Calculated properties

[PBEsol] tetragonal Sc₂CaCO₂ (I4/mmm), (100) surface plane, 5.9 Å thin film: E_vac − EF = 2.53 eV
[LDA] Cu2As (P4/nmm), (001) surface, 11.9 Å film: E_vac − EF = 5.13 eV